DFT results

## orthorhombic Ba2Y(CO3)2F3 (Pbcn, #60)
hybrid DFT (HSE06) results
computed VBM–CBM gap: 7.36 eV

## Zr16TlPbC8Te6 (Amm2)
DFT-PBEsol results
shear modulus G: 88 GPa
Young's modulus: 219 GPa

## cubic NaIn5Se8 (F-43m, #216)
r2SCAN+rVV10 results
incompressibility: 54 GPa

## (10-14) rhombohedral Sc2CuAl3 surface (R-3m, #166)
DFT (r2SCAN) results
E_surf: 1.65 J/m²

## (211) tetragonal CsPb surface (I4_1/acd, #142)
r2SCAN+rVV10 results
remark: perhaps lowered by a distortion
E_surf: 0.32 J/m²

## rhombohedral Pa3AsN4 (R-3m, #166)
DFT (r2SCAN) results
density ρ: 10.47 g/cm3
decomposition energy ΔE_d (compound minus competing phases): 57 meV per atom
cohesive energy per atom: 6.99 eV/atom

## monoclinic PdS2 (palladium disulfide) (C2/c, #15), (011) surface
r2SCAN+rVV10 results
E_surf: 0.85 J/m²

## T2-MgAl2C2
DD-RSH-CAM results
computed VBM–CBM gap: 2.63 eV

## Ca6Sc15Th2HfO32 (Pm)
DFT (r2SCAN) results
volume: 12.0 Å³/atom

## tetragonal BaAuH (P4/nmm, #129)
DFT (r2SCAN) results
magnetic moment: 0.00 Bohr magnetons per atom

## rhombohedral NaY2F7 (R-3m, #166)
an estimate of Ce³⁺'s light (r2SCAN+U ΔSCF and a learned potential's force constants, scaled to measurement) results
predicted energy of the 5d–4f luminescence of Ce³⁺: 3.98 eV

## La15AgCu16O48 (I4/mmm)
r2SCAN+U results
volume: 11.5 Å³/atom

## monoclinic NbCu2Au15In2 (C2/m, #12)
hybrid DFT (HSE06) results
volume: 17.3 Å³/atom

## rhombohedral CsSc3Th2Se6 (R-3m, #166)
DFT (r2SCAN) results
density ρ: 6.61 g/cm3
decomposition energy ΔE_d (compound minus competing phases): 38 meV per atom
cohesive energy per atom: 5.09 eV/atom
N(E_F): 0.59 per eV per atom

## rhombohedral CuInF6 (R-3, #148)
HSE06+D3 results
volume: 12.5 Å³/atom

## rock-salt BaO (Fm-3m)
G₀W₀@r2SCAN results
computed smallest vertical QP gap minus fundamental QP gap (G₀W₀ without e–h interaction): 0.00 eV